Computed values

DFT-HSE06 gives As on Si's site next to F on C's site in 4H-SiC [P63mc] (4H polytype, charge +1, spin 1/2, on the hexagonal site of Si and the quasi-cubic site of C, about C1 symmetry, nucleus: Si with 4 C at 1.88 to 1.90 Å, 2.96 Å from the atom with the most spin) (remark: the isotropic part lacks core polarization) a ²⁹Si a<sub>iso</sub> of -27.4 MHz and a ²⁹Si anisotropic HFCC A<sub>aniso</sub> (A∥ = A<sub>iso</sub> + 2A_aniso) of -1.97 MHz. DFT-HSE06 predicts that a B–Te defect pair (B<sub>Si</sub>–Te<sub>Si</sub>) in diamond cubic Si [Fd-3m] (charge 0, spin 1/2, about Cs symmetry, nucleus: Si with 3 Si at 2.34 Å and 1 Te at 2.64 Å, 4.21 Å from the atom with the most spin) (remark: the cell is far too small for this state; sensitive to the k-mesh; the isotropic part lacks core polarization) has a ²⁹Si a<sub>iso</sub> of -5.50 MHz and a ²⁹Si anisotropic HFCC A<sub>aniso</sub> (A∥ = A<sub>iso</sub> + 2A_aniso) of -6.92 MHz. DD-PBE0 on HSE06 geometries predicts that N on O's site next to interstitial Li in alpha-quartz SiO2 [P3221] (charge +1, spin 1/2, about C1 symmetry, nucleus: Si with 3 O at 1.60 to 1.61 Å and 1 N at 1.73 Å, 1.73 Å from the atom with the most spin) (remark: the isotropic part lacks core polarization) has a ²⁹Si a<sub>iso</sub> of 37.4 MHz and a ²⁹Si anisotropic HFCC A<sub>aniso</sub> (A∥ = A<sub>iso</sub> + 2A_aniso) of -0.64 MHz. DFT-HSE06 predicts that Ir in an interstitial position in β-N<sub>4</sub>Si<sub>3</sub> (charge +2, spin 1/2, about Ci symmetry, nucleus: Si with 4 N at 1.70 to 1.78 Å, 2.84 Å from the atom with the most spin, mean of 2 alike) (remark: the isotropic part lacks core polarization) has a ²⁹Si a<sub>iso</sub> of 2.70 MHz and a ²⁹Si anisotropic HFCC A<sub>aniso</sub> (A∥ = A<sub>iso</sub> + 2A_aniso) of -0.56 MHz.